compound  symmetry  case  method  remark  result
tetragonal Cu₄Ag  I4/mmm  gold incorporated on the copper sublattice (AuCu) (next to 12 Cu), substitution level 1/20  r²SCAN  -  density of states within about 0.4 eV of the Fermi level 0.268 states/eV per atom
tetragonal AlCu₅Co  I4mm  -  PBEsol+DMFT  -  largest lasting moment of a d shell in the paramagnet 1.295 μB; largest instantaneous moment of a d shell 1.725 μB; mass enhancement of the quasiparticles 3.857
monoclinic Al₈Mo₂Nb  C2/m  (100) face, d_slab = 13.6 Å  r2SCAN+D3(BJ)-ATM+SOC  -  work function 3.86 eV
orthorhombic Ga₄Sr₃  Immm  -  r²SCAN  -  volume 28.8 Å³/atom
monoclinic Y₆CSe₅  C2/m  -  r2SCAN+SOC  -  density of states within about 0.4 eV of the Fermi level 0.398 states/eV per atom
tetragonal Ga₄Ca  I4/mmm  (100) face, d_slab = 10.8 Å  r2SCAN+D3(BJ)-ATM  doubtful: it includes the strain energy of another functional's geometry  surface energy 0.87 J/m2
hexagonal lutetium oxyselenide  P6₃/mmc  -  r2SCAN+D3(BJ)  -  volume 16.0 Å³/atom
triclinic Au₁₀Pd₂Ca  P1̄  neutral missing gold atom (VAu) (10-fold site), supercell size: 26 atoms  PBEsol  -  density of states within about 0.4 eV of the Fermi level 0.382 states/eV per atom